## Ag3PS4 [Pmn21], Rh substituting for P, 1 in 4
LDA results
remark: doubtful: it includes the strain energy of another functional's geometry
ΔE_sub: 1.60 eV

## (110)-oriented MoRh4Pt4 surface [I4/mmm, #139], 11.5 Å film
SOGGA results
remark: doubtful: it includes the strain energy of another functional's geometry
surface formation energy: 2.61 J/m2